First-principles data

According to PBEsol, Pd5Ag2Se (space group I4mm) has a wavenumber of the lowest-lying optical phonon at the Brillouin zone centre (negative if imaginary) of 37.70 cm⁻¹. According to SevenNet-l3i5 (machine-learned potential), Ru2VO6 (space group P-421m) has a wavenumber of the lowest-lying optical phonon at the Brillouin zone centre (negative if imaginary) of 111.6 cm⁻¹. According to AM05, ScNi2 (space group Fd-3m) (at 5 GPa) has a wavenumber of the lowest-lying optical phonon at the Brillouin zone centre (negative if imaginary) of 119.0 cm⁻¹. According to PBEsol, GeBi2Te4 (space group I-4m2) has a wavenumber of the lowest-lying optical phonon at the Brillouin zone centre (negative if imaginary) of -74.34 cm⁻¹. At the PET-OMat-S (machine-learned potential) level, PdAuSn (space group R3m) shows a wavenumber of the lowest-lying optical phonon at the Brillouin zone centre (negative if imaginary) of 107.4 cm⁻¹. According to PBEsol, AgScSe2 (space group P3m1) has a wavenumber of the lowest-lying optical phonon at the Brillouin zone centre (negative if imaginary) of 58.95 cm⁻¹. According to PBEsol, CrCu2 (space group Pnma) (remark: not the ground state; doubtful) has a wavenumber of the lowest-lying optical phonon at the Brillouin zone centre (negative if imaginary) of -80.85 cm⁻¹. At the rVV10 level, C26H10F4S4 (space group P21/c) (at 2 gigapascals) shows a wavenumber of the lowest-lying optical phonon at the Brillouin zone centre (negative if imaginary) of 26.04 cm⁻¹. According to MACE-MPA-0 (machine-learned potential), Sr2PdAuIn4 (space group Amm2) has a wavenumber of the lowest-lying optical phonon at the Brillouin zone centre (negative if imaginary) of 51.85 cm⁻¹. At the HSE06 level, PdPtLiZn (space group I4/mmm) shows a wavenumber of the lowest-lying optical phonon at the Brillouin zone centre (negative if imaginary) of 91.87 cm⁻¹. According to PBEsol, InAl4N4As (space group I-4) has a wavenumber of the lowest-lying optical phonon at the Brillouin zone centre (negative if imaginary) of 148.4 cm⁻¹, an average electronic part of the relative permittivity of 6.956 and a mean long-wavelength refractive index of 2.638. At the r2SCAN level, TaCoIrNi (space group Pmmm) shows a wavenumber of the lowest-lying optical phonon at the Brillouin zone centre (negative if imaginary) of 129.0 cm⁻¹. According to PBEsol, NaCdCO3F (space group P-6m2) has a wavenumber of the lowest-lying optical phonon at the Brillouin zone centre (negative if imaginary) of -190.1 cm⁻¹, an average electronic part of the relative permittivity of 2.726, a mean long-wavelength refractive index of 1.651 and a double refraction (ne − no) of -0.174. At the EAM (force field) level, TiAg3 (space group P4/nmm) shows a wavenumber of the lowest-lying optical phonon at the Brillouin zone centre (negative if imaginary) of 44.18 cm⁻¹. According to PET-OMat-S (machine-learned potential), Zr2CoGe (space group P21/m) has a wavenumber of the lowest-lying optical phonon at the Brillouin zone centre (negative if imaginary) of 92.69 cm⁻¹. At the HSE06 level, Pt2AgIn4 (space group R-3m) shows a wavenumber of the lowest-lying optical phonon at the Brillouin zone centre (negative if imaginary) of 51.98 cm⁻¹.